Task: estimate the optB86b-vdW result for Mg2S3Sn [Immm].
Answer: hole effective mass (harmonic mean over directions) 0.237 mₑ

Task: estimate the RPBE result for SSeW [R3m].
Answer: hole effective mass (harmonic mean over directions) 0.699 mₑ

Q: What does GLLB-SC give for Ga5P4Sb [Imm2]?
A: The hole effective mass (harmonic mean over directions) is 0.293 mₑ.

Q: What does DFT-PBEsol give for B4N3P [P-43m]?
A: The hole effective mass (harmonic mean over directions) is 0.416 mₑ, the mixing energy relative to BN and BP in the F-43m structure is 487.0 meV per atom, the G_Hill is 266.6 GPa, the isotropic Young's modulus in the Voigt–Reuss–Hill (VRH) scheme is 608.7 GPa and the largest normal-mode wavenumber at the simulation cell's Brillouin-zone center is 1168 cm-1.

Task: estimate the DFT-r2SCAN result for AsCa6NSb2 [Fm-3m].
Answer: hole effective mass (harmonic mean over directions) 0.206 mₑ

Task: estimate the DFT-PBEsol result for O8ScTa2Y [P2] (remark: doubtful).
Answer: hole effective mass (harmonic mean over directions) 2.747 mₑ

Task: estimate the r2SCAN+rVV10 result for BiSScTe2 [R3m].
Answer: hole effective mass (harmonic mean over directions) 0.256 mₑ

Q: What does optB86b-vdW give for a sheet of brucite MgH2O2 [P-3m1] (5 layers)?
A: The hole effective mass (harmonic mean over directions) is 1.040 mₑ.

Q: What does DFT-PBEsol give for Ga3In2P5 [R3m]?
A: The hole effective mass (harmonic mean over directions) is 0.203 mₑ, the G_Hill is 41.82 GPa, the isotropic Young's modulus in the Voigt–Reuss–Hill (VRH) scheme is 105.9 GPa, the elastic stiffness constant C11 is 136.4 GPa and the elastic stiffness constant C12 is 45.92 GPa.

Q: What does DFT (LDA) give for CdCl6Sn2 [P-31m]?
A: The hole effective mass (harmonic mean over directions) is 0.603 mₑ, the G_Hill is 9.16 GPa, the isotropic Young's modulus in the Voigt–Reuss–Hill (VRH) scheme is 25.89 GPa, the elastic stiffness constant C11 is 63.62 GPa, the elastic stiffness constant C12 is 44.92 GPa and the elastic stiffness constant C13 is 47.31 GPa.

Task: estimate the DFT-PBE result for Sc2GaAl3N6 [C2/m].
Answer: hole effective mass (harmonic mean over directions) 0.517 mₑ

Q: What does PBEsol+U give for CaO3Ti [R-3] (remark: doubtful)?
A: The hole effective mass (harmonic mean over directions) is 1.849 mₑ.